Calculated properties

Compound, Symmetry, Functional, Density of electronic states g(E) within roughly 0.2 eV on either side of the Fermi level [states/eV per atom]
B3Ga2NSb4, R3m, r²SCAN, 0.263